First-principles data

PBEsol run on TiIr₂ in Cmcm, no. 63 finished: ΔEf = -0.6 eV/atom
PBEsol run on Pt₂NiAgCo₈ in P2/m, no. 10, +2% [010] uniaxial strain, lateral dimensions fixed finished: net magnetization = 1.3 μB/atom
PET-OMat-S (machine-learned potential) run on Ba3Ge2Si2 in Immm finished: cell volume per atom = 30 A^3/atom
rigid-ion Morse (force field) run on ordered Sn₀.₂₅Ge₀.₅Si₀.₂₅O₂ in Cmmm, no. 65 finished: Hill-averaged shear modulus GH = 149.2 GPa, VRH Young's modulus = 376.9 GPa, Poisson's ratio (Voigt–Reuss–Hill average) = 0.263, longitudinal sound speed in the polycrystalline material = 8.819 km s⁻¹, shear sound speed (polycrystalline) = 5.001 km s⁻¹, elastic-constant Debye temperature TD = 775.1 K